Simulation summary

Cs2KRbS6 (Cm) by GGA-PBEsol => mean bond length at the Rb site for 9-fold coordination 3.457 angstrom, mean bond length at the K site for 9-fold coordination 3.441 angstrom